Calculated properties

Calculations on Ir2O8RuW (space group Cmm2, No. 35) (+2% uniaxial strain along [100]) with PBEsol yield a DOS near EF (about ±0.4 eV) of 0.483 states/eV per atom. Calculations on Ga12Zr (space group Fm-3m, No. 225) with r2SCAN yield a DOS near EF (about ±0.4 eV) of 0.410 states/eV per atom. Calculations on Ba4Hf3O11Ti (space group P4mm, No. 99) with BEEF-vdW yield a DOS near EF (about ±0.4 eV) of 0.294 states/eV per atom. Calculations on HfTi2PdNi3P4 (space group Pm) (+2% biaxial strain in the (001) plane) with MGGAC yield a DOS near EF (about ±0.4 eV) of 0.343 states/eV per atom. Calculations on NbW3S5Te3 (space group P3m1) (+3% biaxial strain in the (0001) plane) with LDA+SOC yield a DOS near EF (about ±0.4 eV) of 0.283 states/eV per atom. Calculations on Ir2Co8NiRh (space group C2) with r2SCAN yield a DOS near EF (about ±0.4 eV) of 0.962 states/eV per atom, a DOS spin polarization near EF of -57.07 % and a largest local magnetic moment (spin contribution) of 1.969 Bohr magnetons. With mBEEF, we obtain for Hf4S9TeZr (space group P3m1, No. 156) a DOS near EF (about ±0.4 eV) of 0.178 states/eV per atom. With PBEsol, we obtain for BeCu2PbSe4 (space group C2, No. 5) a DOS near EF (about ±0.4 eV) of 0.388 states/eV per atom and an energy per atom referenced to the I-42m atomic arrangement of 5.600 meV atom⁻¹. Calculations on Se5Sn4Te3Zn4 (space group Cmm2, No. 35) (Cmm2 order with 42% unlike pairs) with r²SCAN+rVV10 yield a DOS near EF (about ±0.4 eV) of 0.109 states/eV per atom. With HSE06, we obtain for AuHgSc (space group P6_3/mmc, No. 194) a DOS near EF (about ±0.4 eV) of 0.426 states/eV per atom and an E − E(P-62m) of -21.71 meV atom⁻¹. With r2SCAN, we obtain for Ge14PbSi (space group P3m1, No. 156) (at 1 GPa) a DOS near EF (about ±0.4 eV) of 0.095 states/eV per atom. Calculations on Ge3Sc2Se3Te3 (space group R3m) with SCAN yield a DOS near EF (about ±0.4 eV) of 0.204 states/eV per atom. Calculations on NbMoTe4 (space group P-3m1) with HSE06 yield a DOS near EF (about ±0.4 eV) of 0.341 states/eV per atom. With LDA, we obtain for Ti2NbAl9 (space group C2/m) (+3% biaxial strain in the (001) plane) a DOS near EF (about ±0.4 eV) of 0.362 states/eV per atom. Calculations on Co2Ni2RuSi10 (space group R3m, No. 160) (at 12 GPa) with PBEsol yield a DOS near EF (about ±0.4 eV) of 0.253 states/eV per atom. Calculations on Cu4NiPt3Sc4Sn4 (space group P-43m, No. 215) (+3% biaxial strain in the (001) plane) with WC yield a DOS near EF (about ±0.4 eV) of 0.361 states/eV per atom. Calculations on BaHg5Mg5Sr (space group Pmmm, No. 47) (on the lattice of BaSrMg5Ag5) with PBEsol yield a DOS near EF (about ±0.4 eV) of 0.481 states/eV per atom. Calculations on Pt5Pu (space group R3m, No. 160) with MGGAC yield a DOS near EF (about ±0.4 eV) of 1.030 states/eV per atom and a largest local magnetic moment (spin contribution) of 4.557 Bohr magnetons. Calculations on Co7Fe2Pt3 (space group Cm, No. 8) (on the lattice of Fe2Co7Ni3) with PBEsol yield a DOS near EF (about ±0.4 eV) of 1.154 states/eV per atom, a DOS spin polarization near EF of -9.93 % and a largest local magnetic moment (spin contribution) of 2.304 Bohr magnetons. With PBEsol, we obtain for Nb2HfTaC2N2 (space group C2/m) a DOS near EF (about ±0.4 eV) of 0.337 states/eV per atom. With mBEEF, we obtain for La2Al (space group Pnma) a DOS near EF (about ±0.4 eV) of 0.851 states/eV per atom. Calculations on CrNi2 (space group Fmmm) with rSCAN yield a DOS near EF (about ±0.4 eV) of 0.897 states/eV per atom, a DOS spin polarization near EF of -14.65 % and a largest local magnetic moment (spin contribution) of 2.722 Bohr magnetons. With PBEsol, we obtain for NbSe5Te3Zr3 (space group P3m1, No. 156) a DOS near EF (about ±0.4 eV) of 0.553 states/eV per atom. With LDA, we obtain for GaIn5Te8 (space group I-4, No. 82) (at 1 GPa) a DOS near EF (about ±0.4 eV) of 0.290 states/eV per atom. With r2SCAN, we obtain for GeScTe4 (space group Cmc2_1, No. 36) (at 1.5 GPa) a DOS near EF (about ±0.4 eV) of 0.380 states/eV per atom. With r2SCAN, we obtain for FeAg3C6N6 (space group P-31m) a DOS near EF (about ±0.4 eV) of 0.314 states/eV per atom, a DOS spin polarization near EF of -66.00 % and a largest local magnetic moment (spin contribution) of 0.816 Bohr magnetons. With PBEsol, we obtain for Co2FeMnPt8 (space group P-31m, No. 162) a DOS near EF (about ±0.4 eV) of 1.052 states/eV per atom, a DOS spin polarization near EF of -20.12 % and a largest local magnetic moment (spin contribution) of 3.399 Bohr magnetons. With PBEsol, we obtain for Mn3P (space group I-4, No. 82) a DOS near EF (about ±0.4 eV) of 1.166 states/eV per atom, a DOS spin polarization near EF of -1.56 % and a largest local magnetic moment (spin contribution) of 0.791 Bohr magnetons. Calculations on Cd5FeZr6 (space group Immm, No. 71) with OFR2 yield a DOS near EF (about ±0.4 eV) of 0.783 states/eV per atom. Calculations on BiSY (space group P4/nmm, No. 129) with PBEsol yield a DOS near EF (about ±0.4 eV) of 0.134 states/eV per atom, a Hill-averaged shear modulus GH of 36.09 GPa, an E_VRH of 92.75 GPa, a maximum phonon frequency at Γ (simulation cell) of 288.6 cm-1, a polycrystalline Poisson's ratio ν (Hill average) of 0.285 and a longitudinal sound velocity vl (polycrystalline) of 4.030 km s⁻¹. With LDA, we obtain for Pt3Ti2CuAl6 (space group Cmmm) a DOS near EF (about ±0.4 eV) of 0.497 states/eV per atom. With rev-vdW-DF2, we obtain for TaW3Se8 (space group Pmm2) (+1.6% biaxial strain in the (010) plane) a DOS near EF (about ±0.4 eV) of 0.309 states/eV per atom, an E(ε) − E(0) of 6.850 meV atom⁻¹ and a mean in-plane stress (negative in compression) of 3.269 GPa.